First-principles data

r2SCAN meta-GGA run on Na2Cu2CrTe4 (C2/m) finished: electrons per atom (filled shells, Cu 3d) = 9.8, band centre from the Fermi level (filled shells, Cu 3d) = -2.54 eV, electrons per atom (filled shells, Cr 3d) = 4.8, band centre from the Fermi level (filled shells, Cr 3d) = -2.13 eV, electrons per atom (filled shells, Te 5s) = 1.8, band centre from the Fermi level (filled shells, Te 5s) = -11.16 eV
r2SCAN meta-GGA run on Mg8Rh2Cu (C2/m) finished: electrons per atom (filled shells, Rh 4d) = 9.0, band centre from the Fermi level (filled shells, Rh 4d) = -2.10 eV, electrons per atom (filled shells, Cu 3d) = 9.9, band centre from the Fermi level (filled shells, Cu 3d) = -2.94 eV
r²SCAN+U run on MnAuPaO6 (P42nm) finished: volume = 12.9 Å³ per atom
r²SCAN+rVV10 run on Rb3LaAc2S6 (C2/m) finished: volume = 31.8 Å³ per atom
r2SCAN meta-GGA run on NiIr4Ga3 (I4/mmm) finished: site moments (Ni) = 1.07 μB, site moments (Ir) = 0.16 μB
r2SCAN meta-GGA run on Mg8ZnGa2 (C2/m) finished: nearest neighbours (Mg–Ga) = 2.77 Å, nearest neighbours (Mg–Zn) = 2.78 Å
HSE06 hybrid DFT run on C11H11CdNO5 (P-1) finished: calculated least direct gap = 4.48 eV, calculated band gap with spin-orbit coupling = 4.44 eV
r2SCAN meta-GGA run on MgRh2 (Cm) finished: volume = 14.5 Å³ per atom
r2SCAN meta-GGA run on YRu2GeP (I4mm) finished: unscreened plasma energy of free electrons = 4.68 eV, least unscreened plasma energy over polarisations = 3.94 eV, lowest plasmon = 19.67 eV, sunlight absorbed by an opaque piece = 50 %, daylight through a 10 nm film = 30 %, width of hyperbolic range = 0.00 eV
r2SCAN meta-GGA run on Na6ZnO4 (P63mc) finished: distance to the next valence band = 0.00 eV
r2SCAN meta-GGA run on K3TeO3F3 (R3) finished: volume = 17.1 Å³ per atom
r2SCAN meta-GGA run on Eu3SiO6 (Cmc21) finished: field gradient Vzz (Si) = -1.12 ×10²¹ V/m², field gradient's asymmetry (Si) = 0.47
r2SCAN meta-GGA run on RbSbB2O6 (Pmn21) finished: quadrupole coupling size (Sb) = 81.0 MHz, highest NQR line (Sb) = 23.4 MHz, field gradient Vzz (B) = 2.54 ×10²¹ V/m², field gradient's asymmetry (B) = 0.21, quadrupole coupling size (B) = 2.49 MHz, highest NQR line (B) = 1.26 MHz
r2SCAN meta-GGA run on LaPd2Pt (P4/mmm) finished: mean Bader basin volume (La) = 17.6 Å³, mean Bader basin volume (Pd) = 17.9 Å³, mean Bader basin volume (Pt) = 21.1 Å³
r²SCAN+rVV10 run on AgP15 (P-1) finished: field gradient Vzz (Ag) = -7.43 ×10²¹ V/m², field gradient's asymmetry (Ag) = 0.56
r²SCAN+rVV10 run on Tl4Nd3TmS8 (R-3m) finished: formation energy = -1.69 eV per atom